4H-SiC(11-20) with 3.7 Cl per nm² adsorbed onto the initially bare surface, 1.07 nm² cell | r2SCAN+rVV10 (remark: from a provisional projection) | bond-averaged Cl-Si ICOHP for added Cl atoms with Si coordination number 1: -7.56 eV | mean ICOBI per Cl–Si bond, added Cl with 1 Si neighbors: 0.87